Q: What does r²SCAN+rVV10 give for the reaction RuCpEt(CO)2 → Ru(C5H5)(CO)2* + Et* (RuCpEt(CO)2 = dicarbonyl(cyclopentadienyl)(ethyl)ruthenium) on non-crystalline RuO2 skin on Ru(0001) carrying 3.8 OH groups per nm² (native oxide of ruthenium, modelled) (surface cell area 1.57 nm²) (remark: one patch of a glass that a learned potential made)?
A: The Ru-C distance at the transition state (a bond that the reaction breaks) is 2.37 Å and the lower bound on the transition state's imaginary frequency is 155 cm-1.

Q: What does transition-state theory on HSE06-D3(BJ)//r²SCAN+rVV10 give for the reaction O-H* + InCp → O-In* + CpH (InCp = (cyclopentadienyl)indium) at a full inhibitor layer of (dimethylamino)trimethylsilane (bound by SiMe3(NMe2) + H* → SiC3H9* + C2H7N; 2.7 per nm²) on amorphous Al2O3 surface bearing 7.2 OH groups per nm² (A = 1.11 nm², P = 10 Pa) (remark: not checked against measurements; one patch of a glass that a learned potential made; the slab has a lower form; with estimated vibrations)?
A: The log10 of the net rate per site in s⁻¹, ignoring competing reactions (150 °C) is -3.1, the log10 of the net rate per site in s⁻¹, ignoring competing reactions (250 °C) is -2.5 and the log10 of the net rate per site in s⁻¹, ignoring competing reactions (350 °C) is -2.0.

Q: What does r²SCAN+rVV10 give for the reaction N-H* + Hf(NMe2)4 → N-Hf(NMe2)3* + HNMe2 (Hf(NMe2)4 = tetrakis(dimethylamido)hafnium) at a full inhibitor layer of benzoic acid (bound by PhCOOH + NH2* → C7H5O2* + NH3; 4.3 per nm²), less one molecule per cell, on NH2/NH-terminated amorphous Si3N4 (4.3 NH2/nm², 4.3 NH/nm²) (surface cell area 1.16 nm²) (remark: one patch of a glass that a learned potential made; the slab has a lower form)?
A: The reacting H-N distance at the transition state (shorter of two) is 1.28 Å, the reacting H-N distance at the transition state (longer of two) is 1.35 Å, the reacting Hf-N distance at the transition state (shorter of two) is 2.18 Å and the reacting Hf-N distance at the transition state (longer of two) is 2.63 Å.

Q: What does r²SCAN+rVV10 give for tricarbonyl(trimethylenemethane)ruthenium adsorbed on a full inhibitor layer of phenylphosphonic acid (bound by PhPO3H2 → PC6H6O3* + ½ H2; 1.9 per nm²), less one molecule per cell, on Ru (0001), bare (surface cell area 1.57 nm²)?
A: The shortest distance from the molecule's C to the surface's Ru is 1.96 Å, the height of the precursor's Ru above the undisturbed layer's top heavy atom is -1.9 Å and the net Bader charge of the adsorbed molecule is -1.29 e.

Q: What does r²SCAN+rVV10 give for the reaction [C6H5FN]* + MoCl5 → Cl* + [C6H5FN]MoCl4* at a full inhibitor layer of FC6H4NH2 (bound by FC6H4NH2 → C6H5NF* + ½ H2; 2.7 per nm²) on W (110), bare (surface cell area 1.48 nm²) (remark: not checked against measurements)?
A: The reaction energy (from the separated reactants to the adsorbed products) is -2.02 eV.

Q: What does transition-state theory on optB88-vdW//r²SCAN+rVV10 give for the reaction MoO2(acac)2 → C10H13MoO6* + H* (by C-H scission, on the surface's metal atoms; MoO2(acac)2 = bis(acetylacetonato)dioxomolybdenum) at a full inhibitor layer of aniline (bound by aniline → C6H6N* + ½ H2; 4.5 per nm²), less one molecule per cell, on bare TiN(100) (1.78 nm² cell, gas at 10 Pa) (remark: not checked against measurements; from a constrained structure, not a true saddle; its electronic state is in doubt; other bonds change too; with estimated vibrations)?
A: The log10 of the rate constant of the reaction from the adsorbed state in s⁻¹ (250 °C) is 0.5.

Q: What does transition-state theory on r²SCAN+rVV10 give for the reaction AlHMe2 → AlC2H6* + H* (AlHMe2 = hydridodimethylaluminium) on amorphous SiO2 surface bearing 4.1 OH groups per nm² (A = 1.45 nm², P = 10 Pa) (remark: this method missed its lab check on sticking probabilities; one patch of a glass that a learned potential made; the slab has a lower form; with estimated vibrations)?
A: The log10 of the net rate per site in s⁻¹, ignoring competing reactions (150 °C) is -1.2, the log10 of the net rate per site in s⁻¹, ignoring competing reactions (250 °C) is 0.1, the log10 of the net rate per site in s⁻¹, ignoring competing reactions (350 °C) is -0.1 and the log10 of the net rate per site in s⁻¹, ignoring competing reactions (450 °C) is -0.4.

Task: estimate the HSE06-D3(BJ)//r²SCAN+rVV10 result for the reaction O-H* + HfCpCl3 → O-Hf(C5H5)Cl2* + HCl (HfCpCl3 = trichloro(cyclopentadienyl)hafnium) at a full inhibitor layer of aniline (bound by aniline + OH* → C6H6N* + H2O; 4.2 per nm²) on amorphous HfO2 surface bearing 6.7 OH groups per nm² (surface cell area 1.19 nm²) (remark: not checked against measurements; a higher saddle may lie on the way; from a constrained structure, not a true saddle; one patch of a glass that a learned potential made; the products lie above the transition state).
Answer: transition-state energy (relative to the separated reactants) 1.90 eV and shift of the transition-state energy by the inhibitor (inhibited less uninhibited surface, each at its best site) 3.31 eV

Q: What does rev-vdW-DF2//r²SCAN+rVV10 give for the reaction Ru(tmm)(CO)3 → Ru(CO)3* + tmm* (Ru(tmm)(CO)3 = tricarbonyl(trimethylenemethane)ruthenium) at a full inhibitor layer of butyltrihydroxysilane (bound by Si(nBu)(OH)3 → SiC4H11O3* + ½ H2; 5.4 per nm²), less one molecule per cell, on Cu (111), bare (surface cell area 1.48 nm²) (remark: not checked against measurements; a lower path may exist; a surface atom is drawn up, over an unknown barrier; from a constrained structure, not a true saddle; its electronic state is in doubt; the inhibitors move aside, over an unknown barrier; the reference layer relaxed to a lower form)?
A: The transition-state energy (relative to the separated reactants) is 3.82 eV, the activation barrier (from the adsorbed state) is 4.15 eV and the shift of the transition-state energy by the inhibitor (inhibited less uninhibited surface, each at its best site) is 3.82 eV.

Q: What does transition-state theory on rev-vdW-DF2//r²SCAN+rVV10 give for the reaction C4H10N* + H2 → BuNH2 + H* at a full inhibitor layer of butylamine (bound by BuNH2 → C4H10N* + ½ H2; 5.9 per nm²) on Mo (110), bare (A = 1.54 nm², P = 10 Pa) (remark: r2SCAN+rVV10 missed its lab check on layers' densities and losses; a barrierless path may exist; a higher saddle may lie on the way; the loss may only thin the layer)?
A: The log10 of the net rate per site in s⁻¹, ignoring competing reactions (150 °C) is -6.6, the log10 of the net rate per site in s⁻¹, ignoring competing reactions (250 °C) is -2.0, the log10 of the net rate per site in s⁻¹, ignoring competing reactions (350 °C) is 0.0 and the log10 of the net rate per site in s⁻¹, ignoring competing reactions (450 °C) is 0.5.

Task: estimate the transition-state theory on ωB97M-V//r²SCAN+rVV10 result for the reaction Si-H* + Hf(MeCp)2Me(OMe) → Si-Hf(MeCp)2(OMe)* + CH4 (Hf(MeCp)2Me(OMe) = methoxo(methyl)bis(methylcyclopentadienyl)hafnium) on Si(100)-(2×1):NH2,H (one pair per dimer, NH2 confined to one side of the dimer row) (A = 1.18 nm², P = 10 Pa) (remark: r2SCAN+rVV10 missed its lab check on sticking probabilities; crowded by its periodic images; with estimated vibrations).
Answer: log10 of the net rate per site in s⁻¹, ignoring competing reactions (150 °C) -14.8, log10 of the net rate per site in s⁻¹, ignoring competing reactions (250 °C) -12.8, log10 of the net rate per site in s⁻¹, ignoring competing reactions (350 °C) -11.4 and log10 of the net rate per site in s⁻¹, ignoring competing reactions (450 °C) -10.3

Task: estimate the transition-state theory on optB88-vdW//r²SCAN+rVV10 result for the reaction HfCl4 → HfCl3* + Cl* at a full inhibitor layer of butylphosphonic acid (bound by BuPO3H2 → PC4H10O3* + H*; 2.8 per nm²) on wurtzite CoO(0001) with 5.7 bridging OH per nm² (a model of native cobalt oxide) (A = 1.40 nm², P = 10 Pa) (remark: not checked against measurements; a higher saddle may lie on the way; from a constrained structure, not a true saddle; other bonds change too; the product can fall back, so it assumes a further step that takes 1 s; this method nearly closes the oxide's gap; with estimated vibrations).
Answer: log10 of the net rate per site in s⁻¹, ignoring competing reactions (150 °C) 4.1, log10 of the net rate per site in s⁻¹, ignoring competing reactions (250 °C) 4.0 and log10 of the net rate per site in s⁻¹, ignoring competing reactions (350 °C) 3.1

Q: What does transition-state theory on optB88-vdW//r²SCAN+rVV10 give for MoO2Cl2 adsorbed on GaN(0001) with 3/4 ML OH and 1/4 ML H2O on the top-layer Ga atoms (surface cell area 1.05 nm²) (remark: not checked against measurements; includes a rearrangement of the surface; the polar slab has an unscreened field; the slab has a lower form)?
A: The Arrhenius activation energy of molecular desorption (250 °C) is 1.25 eV, the log10 of the rate constant of molecular desorption in s⁻¹ (150 °C) is 4.7, the log10 of the rate constant of molecular desorption in s⁻¹ (250 °C) is 7.6, the log10 of the rate constant of molecular desorption in s⁻¹ (350 °C) is 9.5 and the log10 of the rate constant of molecular desorption in s⁻¹ (450 °C) is 10.9.

Task: estimate the transition-state theory on optB88-vdW//r²SCAN+rVV10 (no better than guessing on published processes) result for the initial uptake of (1-ethyl-1,4-cyclohexadiene)(ethylbenzene)ruthenium with no inhibitor on bare Ru(0001) compared with amorphous Si3N4 with 4.3 F and 4.3 NH per nm² (p_precursor = 10 Pa) (remark: r2SCAN+rVV10 missed its lab check on sticking probabilities; first steps on ideal surfaces, not a film's selectivity; one patch of a glass that a learned potential made; the limits are for a further step that takes 1 s or no time; the slab has a lower form; this approach missed its lab check on selectivity; uptake on Ru(0001) may be too high; uptake on fluorinated Si3N4 is rough).
Answer: lower limit of log10 of the uptake rate on Ru(0001) over that on fluorinated Si3N4 (150 °C) 11.2, lower limit of log10 of the uptake rate on Ru(0001) over that on fluorinated Si3N4 (250 °C) 10.2, lower limit of log10 of the uptake rate on Ru(0001) over that on fluorinated Si3N4 (350 °C) 9.5, upper limit of log10 of the uptake rate on Ru(0001) over that on fluorinated Si3N4 (150 °C) 14.7, upper limit of log10 of the uptake rate on Ru(0001) over that on fluorinated Si3N4 (250 °C) 12.8 and upper limit of log10 of the uptake rate on Ru(0001) over that on fluorinated Si3N4 (350 °C) 11.4

Task: estimate the r²SCAN+rVV10 result for the reaction N-H* + Ru(dmbd)(CO)3 → N-Ru(CO)3(dmbd·H)* (Ru(dmbd)(CO)3 = tricarbonyl(2,3-dimethylbutadiene)ruthenium) on a-Si2N2O (NH2: 1.7 nm⁻², OH: 3.4 nm⁻², NH: 3.4 nm⁻²) (surface cell area 1.18 nm²) (remark: its edge-sharing tetrahedra may be unusually reactive; one patch of a glass that a learned potential made; the slab has a lower form).
Answer: length of the new H-C bond in the product 1.11 Å and length of the new Ru-N bond in the product 2.04 Å

Task: estimate the r²SCAN+rVV10 result for the reaction MoCl4* + H2 → MoHCl3* + HCl on O-MoCl4*-bearing amorphous WO3 surface (4.1 OH per nm², representing native WOx) formed by O-H* + MoCl5 → O-MoCl4* + HCl (surface cell area 1.46 nm²) (remark: not checked against measurements; one patch of a glass that a learned potential made; the precursor's own reaction is doubtful).
Answer: activation barrier (from the adsorbed state) 0.96 eV, transition-state energy (relative to the separated reactants) 0.93 eV, reaction energy (from the separated reactants to the adsorbed products) 0.77 eV, reaction energy (from the separated reactants to the separated products) 0.92 eV and desorption energy of the gaseous product 0.15 eV

Task: estimate the rev-vdW-DF2//r²SCAN+rVV10 result for the reaction O-H* + Ru(tmm)(CO)3 → O-Ru(CO)3(tmm·H)* (Ru(tmm)(CO)3 = tricarbonyl(trimethylenemethane)ruthenium) at a full inhibitor layer of (dimethylamino)trimethylsilane (bound by SiMe3(NMe2) + H* → SiC3H9* + C2H7N; 2.3 per nm²), less one molecule per cell, on hydroxylated rutile SnO2(110), with 4.7 terminal OH and 4.7 bridging OH per nm² (surface cell area 1.29 nm²) (remark: not checked against measurements; sensitive to the slab's thickness).
Answer: transition-state energy (relative to the separated reactants) 0.78 eV, activation barrier (from the adsorbed state) 1.37 eV, shift of the transition-state energy by the inhibitor (inhibited less uninhibited surface, each at its best site) 0.05 eV and reaction energy (from the separated reactants to the adsorbed products) -0.36 eV